Within r2SCAN, HfSiS4 [I41/amd] is found to have a V/N of 20.9 A^3/atom. Within PBEsol, hexagonal Sc₂GeTe [P6₃/mmc] ([11-20] axis strained uniaxially by +1.2%) is found to have a V/N of 22.6 A^3/atom.